DFT results

rev-vdW-DF2 run on CH3OH adsorbed on Rh(111) precovered with 1.3 hfac per nm², 1.57 nm² cell, hfac: hexafluoroacetylacetonate finished: nearest surface Rh distance from adsorbate O = 2.15 Å, C-H bond length of the adsorbed species = 1.10 Å, C-O bond length of the adsorbed species = 1.44 Å, O-H bond length of the adsorbed species = 1.00 Å